DFT results

tetragonal Ge2 Pd1 Y2 (space group P4/mbm, tetragonal), (100)-oriented surface, 6.8 Å thick film by PET-MAD-S 1.6 (machine-learned potential) → surface energy σ 1.33 J/m²